First-principles data

a-Si<sub>3</sub>N<sub>4</sub> slab terminated by NH<sub>2</sub> (4.3 nm⁻²) and NH (4.3 nm⁻²), bis(ethylcyclopentadienyl)ruthenium adsorbed on a full inhibitor layer of 2,2,6,6-tetramethyl-3,5-heptanedione (enol) (bound by Hthd + NH2* → C11H19O2* + NH3; 1.7 per nm²), less one molecule per cell,, 1.16 nm² supercell by transition-state theory on ωB97M-V//r2SCAN+rVV10 (remark: not checked against measurements; crowded by its periodic images; one patch of a glass that a learned potential made; the reference layer relaxed to a lower form; the slab has a lower form; with estimated vibrations) -> Arrhenius activation energy of molecular desorption (250 °C) 1.10 eV, log10 of the rate constant of molecular desorption in s⁻¹ (150 °C) 5.1, log10 of the rate constant of molecular desorption in s⁻¹ (250 °C) 7.7, log10 of the rate constant of molecular desorption in s⁻¹ (350 °C) 9.3
gas-phase reaction SiF3(NEt2) → SiF3(NHEt) + C2H4 by ωB97M(2)//PBE0-D3(BJ) (remark: not checked against measurements) -> reaction enthalpy at 298 K 75.5 kJ/mol
CH<sub>3</sub>C(C)CH<sub>2</sub>* → CH<sub>3</sub>C(C)CH* + H* on Ru(0001) by rev-vdW-DF2 -> C-H distance in the transition state (breaking bond) 1.59 Å, magnitude of the transition state's imaginary frequency (rigid slab) 822 cm-1, net Bader charge on the adsorbate in the transition state -0.74 e, zero-point correction to the forward barrier -0.13 eV
gaseous FeBr2(CO)⁻, quartet, anion of: dibromo(carbonyl)iron by ωB97X-D3(BJ) -> Hirshfeld charge on the Fe atom 0.11 e, Hirshfeld charge on each Br atom -0.45 e, Hirshfeld charge on the carbonyl ligand -0.21 e, Hirshfeld spin population on the Fe atom 3.08, Hirshfeld spin population on each Br atom 0.08, Hirshfeld spin population on the carbonyl ligand -0.24
TiO<sub>2</sub> (anatase, 8 f.u.) with Sc on 1 of the Ti sites and Cl on 1 of the O sites, energetically most favorable arrangement found, no external stress, Cm space group, axes of the anatase parent cell with a ≤ b by LDA (remark: the same calculation in PBEsol on the r2SCAN+rVV10 structure missed its lab check; functionals give different space groups) -> optical permittivity along a 6.46, optical permittivity along b 6.32, optical permittivity along c 6.08
*MoCl<sub>4</sub> → *MoCl<sub>3</sub> + *Cl on Mo(110) predosed with chlorine to 8.0 atoms nm⁻², surface cell area 1.12 nm² by RPBE//rev-vdW-DF2 (remark: the barrier may be far too high, as the path may not begin at the reactant's lowest pose) -> energy of the transition state less that on the clean surface, both relative to the gas 6.16 eV
amorphous indium gallium zinc oxide (In:Ga:Zn = 3:1:1 in atomic ratio) with interstitial hydrogen, 168-atom supercell, sample 8 by DD-PBE0 (remark: a learned potential made the glass; the activation energy is too high, to judge by measurements) -> long-range migration barrier from the deepest site (charge +1) 1.59 eV
slab model of the tetragonal HfO<sub>2</sub> (100) surface (P42/nmc, free-standing, 4 cation layers), indexed with a = 3.6 Å, b = 3.6 Å, c = 5.2 Å, no adsorbates by r2SCAN+rVV10 (remark: not checked against measurements; the film left that phase as it relaxed, and what it became depends on the search) -> mean cation Bader charge in cation layer 1 (counted from the surface, mean of both faces) 2.60 e, mean cation Bader charge in cation layer 2 (counted from the surface, mean of both faces) 2.62 e
Pca2_1 ZrO<sub>2</sub> (011) slab in vacuum (4 cation layers), polar axis ∥ c, H<sub>2</sub>O adsorbed on both sides (3 per side per 38 Å² cell), the positive side losing 1 H⁺ per cell to the negative side by one-shot HSE06 on r2SCAN+rVV10 orbitals and geometries (remark: not checked against measurements; some molecules are loosely bound and turn easily; sensitive to the arrangement of H; the k-mesh can miss a band edge) -> electron affinity (from the bulk band edge, polarization's positive face) 1.93 eV, electron affinity (from the bulk band edge, polarization's negative face) 1.90 eV
Si, Ag<sub>Si</sub>-H<sub>i</sub> associate, total spin moment of 2 μB in the 0 charge state and 1 μB in the -1 charge state by DD-r2SCAN (remark: the spin is unsure) -> mass-weighted displacement ΔQ between the charge states (0/-1) 2.36 amu^½ Å, largest displacement of an atom between the charge states (0/-1) 0.22 Å
cyclo[CCHCHCHCHCH]* -> CHCHCHCHCCH* on N/Ti-terminated TiN(100) by harmonic transition-state theory on r2SCAN+rVV10//rev-vdW-DF2 (remark: the same calculation in rev-vdW-DF2 missed its lab check on barriers) -> log10 of the forward rate constant in s⁻¹ (200 °C) -15.0, log10 of the forward rate constant in s⁻¹ (300 °C) -10.1, log10 of the forward rate constant in s⁻¹ (400 °C) -6.7, log10 of the backward rate constant in s⁻¹ (300 °C) 6.2
C_i near the SiO<sub>2</sub>/4H-SiC(11-20) interface, 0.9 Å into the amorphous SiO2 from interface 1, bonded to 1 C + 1 O at charge +2, bonded to 1 O at charge -2 by HISS (remark: one site in one model; includes a wider rearrangement of the stack; the defect moves or rebonds away from this site; the same calculation in HSE06 missed its lab check) -> transition level above valence band of 4H-SiC (+2/0) 0.65 eV
(101)-oriented α-cristobalite SiO<sub>2</sub> with a single-silanol surface concentration of 4.9 × 10¹⁴ cm⁻², Mg atom (in Cl3HfMgO; bonded to O, and to 4 O of the surface) of the adsorbed product of the step Mg-O-H* + HfCl4 → Mg-O-HfCl3* + HCl (earlier: MgCp2 binds at O-H and loses Cp as CpH, then H2O replaces the grafted group's Cp with OH, releasing CpH), adsorption density 0.61 nm⁻² by r2SCAN on r2SCAN+rVV10 geometries (remark: the product may have lower forms) -> Bader charge of Mg (ground state) 1.70 e, Bader charge of Mg (with the core hole, counting its charge) 2.35 e, adsorbate's gain of Bader electrons with the core hole (which overstates the charge transfer) 0.23
fcc Ir(111)/Ir(111) interface with 12.1 × 10¹⁴ Cl atoms/cm² between the two sides, written from bottom to top, close-packed rows parallel, upper lead a twin of the lower by RPBE (remark: the same calculation in r2SCAN missed its lab check; an idealized interface; a small or negative work is unsure) -> work of separation (at the weakest cut) 0.00 J/m²
Mo(N(CH3)2)4 adsorbed on Mo/Si-terminated tetragonal MoSi2(110) by rev-vdW-DF2 (remark: this method missed its lab check on binding energies) -> harmonic free energy of adsorption at 10 Pa (200 °C) -2.18 eV, harmonic free energy of adsorption at 10 Pa (300 °C) -1.77 eV, harmonic free energy of adsorption at 10 Pa (400 °C) -1.37 eV
a shorted capacitor of polar (Pca21) Hf0.5Zr0.5O2 (001) between RhAl(110) electrodes, 8 cation planes thick, ordered alloy, CsCl-type RhAl strained to fit the film, abrupt single-domain model, polarization counted from cubic fluorite, polarized from bottom to top, with one O moved from the film's outermost layer into the electrode at the bottom interface, one per 79 Å², neutral cell, planes counted from the interface that the polarization points away from by r2SCAN+rVV10 (remark: not checked against measurements; an electrode reconstructed) -> defect-induced band shift relative to the Fermi level in cation plane 7 -0.01 eV, defect-induced band shift relative to the Fermi level in cation plane 8 0.00 eV
complex formed between HfI<sub>4</sub> and SiH<sub>3</sub> prior to the gas-phase abstraction yielding HfI<sub>3</sub> and SiH<sub>3</sub>I, spin-1/2 state by ωB97X-D3(BJ) -> entropy at 298 K and 1 bar relative to the separated reactants -143.0 J/(mol K), Hf-Si distance (additional bond between the two reactants) 2.95 Å, Hf-Si Mayer bond order (additional bond between the two reactants) 0.38, total Hirshfeld charge on the first reactant's atoms 0.02 e, net spin population on the first reactant's atoms 0.49
amorphous InGaZnO<sub>4</sub>, O atom (bonded to 2 In and 1 Ga; 2.57 Å from the defect) at interstitial H (charge -1; as H on metal; nearest metals Ga at 1.8 Å, In at 1.9 Å, Ga at 2.7 Å, Zn at 3.0 Å and In at 3.1 Å) by r2SCAN (remark: not checked against measurements; a learned potential made the glass; usually not the lowest form at this charge; without the cell's charged background, about 0.2 eV higher per unit of positive charge; with the core hole its sign may differ) -> initial-state O 1s binding-energy shift (relative to its element's mean in the defect-free film) -0.06 eV, initial-state O 1s binding-energy shift (relative to the same atom without the defect) -0.17 eV
non-crystalline In-Zn oxide of metal composition In:Zn = 5:1, O atom (bonded to 3 In; 3.54 Å from the defect) at interstitial H (charge -1; as H on metal; nearest metals In at 2.0 Å, In at 2.0 Å, In at 2.7 Å, In at 3.1 Å and In at 3.2 Å) by LAK on r2SCAN geometries (remark: such values missed their lab check; a learned potential made the glass; usually not the lowest form at this charge; includes a lasting rearrangement of the glass) -> quadrupole coupling C_Q of ¹⁷O 4.75 MHz
diamond (C), V<sub>C</sub>-H<sub>i</sub> associate, most stable configuration of each charge state by HSE06 -> change in formation energy at a hydrostatic volume change of -1.5% (charge +1, Fermi level at the valence band top) 94 meV, change in formation energy at a hydrostatic volume change of +1.5% (charge +1, Fermi level at the valence band top) -104 meV, change in formation energy at -2% biaxial strain in the (001) plane in the most favourable orientation (charge +1, Fermi level at the valence band top) 260 meV, change in formation energy at +2% biaxial strain in the (001) plane in the most favourable orientation (charge +1, Fermi level at the valence band top) -64 meV, change in formation energy at -1% strain under uniaxial stress along [110] in the most favourable orientation (charge +1, Fermi level at the valence band top) 37 meV, change in formation energy at +1% strain under uniaxial stress along [110] in the most favourable orientation (charge +1, Fermi level at the valence band top) -54 meV
LaIr3B2 in P6/mmm, r2SCAN structure by r2SCAN -> ballistic conductance per area (across the (0001) plane) 0.555 ×10¹⁵ S/m², ballistic conductance per area (across the (10-10) plane) 0.351 ×10¹⁵ S/m², ballistic conductance per area (across the (11-20) plane) 0.351 ×10¹⁵ S/m², ballistic conductance per area (across the (10-11) plane) 0.513 ×10¹⁵ S/m²
tetragonal SrTiO<sub>3</sub>, Al<sub>Ti</sub> center, charge 0, spin 1/2, about C1 symmetry, nucleus: O with 1 Al at 1.91 Å, 1 Ti at 1.91 Å and 3 Sr at 2.74 to 2.78 Å, 2.62 Å from the atom with the most spin by PBEsol on HSE06 geometries (remark: this charge is never the stable one; some of the distortion may be the host's own; the sign means little, as η is near 1) -> quadrupole coupling eQVzz/h of ¹⁷O 1.37 MHz
In-Ga-Zn oxide (amorphous, 1:1:2 metal atomic ratio), Zn atom (neighbours O at 1.84, 1.85 and 2.01 Å; nearest metal In at 2.95 Å; 2.48 Å from the defect) at an O vacancy (charge +1; the missing O was bonded to 1 In, 1 Ga and 2 Zn; nearest metals In at 1.6 Å, Zn at 2.3 Å, Zn at 2.5 Å, Ga at 2.7 Å and Zn at 3.5 Å) by HSE06 on r2SCAN geometries (remark: not checked against measurements; a learned potential made the glass; the isotropic part lacks core polarization; this form is never the stable one in HSE06) -> isotropic ⁶⁷Zn hyperfine coupling -18.6 MHz, principal ⁶⁷Zn hyperfine value (smallest in size) -11.1 MHz, principal ⁶⁷Zn hyperfine value (middle in size) -19.0 MHz, principal ⁶⁷Zn hyperfine value (largest in size) -25.8 MHz
N,N'-diisopropylacetamidine adsorbed on bare Cu(111), associative (non-dissociative) adsorption at 0.67 nm⁻² by r2SCAN+rVV10 -> shortest bond from adsorbate N to surface Cu 2.07 Å, largest change in C-N bond length on adsorption 0.073 Å, largest change in N-H bond length on adsorption 0.014 Å, largest change in C-C bond length on adsorption -0.014 Å
removal of one iodine atom from an isolated GeF<sub>2</sub>I<sub>2</sub> molecule to leave GeF<sub>2</sub>I by B2GP-PLYP-D3(BJ)//ωB97X-D3(BJ) (remark: not checked against measurements) -> bond dissociation energy at 0 K 2.56 eV
gaseous CuF(NH2), name: amidofluorocopper by binary-encounter-Bethe (BEB) theory on Hartree-Fock orbitals with an ωB97M-V threshold (remark: not checked against measurements; Hartree-Fock's electronic state may differ from DFT's) -> electron-impact ionization rate coefficient (Maxwellian electrons, kT = 2 eV) 5.4e-17 m³/s, electron-impact ionization rate coefficient (Maxwellian electrons, kT = 3 eV) 5.6e-16 m³/s, electron-impact ionization rate coefficient (Maxwellian electrons, kT = 5 eV) 4.6e-15 m³/s, electron-impact ionization rate coefficient (Maxwellian electrons, kT = 10 eV) 2.9e-14 m³/s
non-crystalline In-Zn oxide of metal composition In:Zn = 1:5, Zn atom (neighbours O at 1.89, 2.02 and 2.07 Å; H at 1.58 Å; nearest metal Zn at 2.86 Å; 1.58 Å from the defect) at interstitial H (charge -1; as H on metal; nearest metals Zn at 1.6 Å, Zn at 1.9 Å, Zn at 2.4 Å, Zn at 2.4 Å and Zn at 2.9 Å) by r2SCAN (remark: not checked against measurements; a learned potential made the glass; usually not the lowest form at this charge; without the cell's charged background, about 0.2 eV higher per unit of positive charge; with the core hole its sign may differ) -> initial-state Zn 1s binding-energy shift (relative to its element's mean in the defect-free film) 0.47 eV, initial-state Zn 1s binding-energy shift (relative to the same atom without the defect) 0.22 eV
GaAs in F-43m, recoiling As atom, bonded to 4 Ga, 144-atom cell at 0 K, kicked about 3° off [-1-1-1], 3° from pointing at a bonded neighbour, on a line that passes 0.1 Å from the Ga atom 2.5 Å ahead, one trajectory after a recoil of 10.9 eV by r2SCAN molecular dynamics -> time of the highest potential energy 218.8 fs, distance of the struck atom from its site (at the highest potential energy) 0.08 Å, closest As-As approach in the cell 3.12 Å, closest As-Ga approach in the cell 1.76 Å, closest Ga-Ga approach in the cell 2.53 Å
gas-phase reaction ZrI4 + H2S → ZrI3(SH) + HI by CCSD(T)//PBE0-D3(BJ) (remark: not checked against measurements) -> reaction enthalpy at 298 K 56.2 kJ/mol
gaseous Hf(CF3)Cl2, name: dichloro(trifluoromethyl)hafnium by ωB97M-V//ωB97X-D3(BJ) (remark: not checked against measurements; spin-contaminated) -> adiabatic electron affinity 1.64 eV
Sn substituting for Ni at the Σ3 (112)[1-10] symmetric tilt grain boundary in CsCl-type NiAl, one solute atom per 0.80 nm² by r2SCAN (remark: not checked against measurements) -> Rice-Wang change in the work of separation per solute atom (negative if embrittling) (solute at its most stable site on either fracture surface) -3.76 eV, change in the work of separation per area (solute at its most stable site on either fracture surface) -0.75 J/m², free-surface segregation energy from a substitutional site in bulk NiAl (negative if bound) (solute at its most stable site on either fracture surface) -4.52 eV
Zn<sub>0.67</sub>Mg<sub>0.33</sub>O in the wurtzite structure with 2.08% of its O atoms removed without charge compensation, zero stress, one Zn<sub>32</sub>Mg<sub>16</sub>O<sub>47</sub> SQS supercell, coherent switching path through the planar layered-hexagonal structure by PBEsol (remark: not checked against measurements) -> switching barrier 60.3 meV per formula unit, energy of the reversed state relative to the start, with the dopants left in place 0.2 meV per formula unit, spontaneous polarization (half the charge switched along c) 83.1 μC/cm²